DFT results

Q: What does DFT-PBE give for InCu$_7$O$_4$ [C2/m, No. 12] ((001) in-plane biaxial strain of +2.4%)?
A: The hole mass (harmonic mean over directions) is 1.348 m_e.

Q: What does DFT (LDA) give for Cd4Hg2STe5 [P3m1] (remark: without LO-TO splitting)?
A: The highest zone-center phonon frequency is 268 cm⁻¹.

Task: estimate the DFT-PBE result for W3MoSi8 [C2/m].
Answer: volume 13.7 Å³ per atom

Task: estimate the DFT-PBE result for a free-standing 2D crystal of Bi$_2$S$_3$.
Answer: lattice constant a 4.052 Å, mean distance to the nearest neighbour 2.797 Å and height between the outermost atoms 6.637 Å